Calculated properties

| Crystal | Symmetry | Method | Remark | Energy relative to the Pmm2 structure [meV/atom] |
|---|---|---|---|---|
| diniobium pentoxide | Pbam, #55 | DFT-PBEsol | - | 33.14 |
| K2TaNbO6 | P4/mmm | DFT (r2SCAN) | doubtful: it includes the strain energy of another functional's geometry | 2.57 |
| O₆SnSr₂Zr | P4mm, #99 | rigid-ion Morse (force field) | - | 0.00 |
| BaO₆SrZr₂ | Cmmm, #65 | SevenNet-l3i5 (machine-learned potential) | - | -3.14 |